[HSE06] rhombohedral Ti3TaSi4C8 [R3m, rhombohedral], 6 GPa: average volume per atom = 11 A^3/atom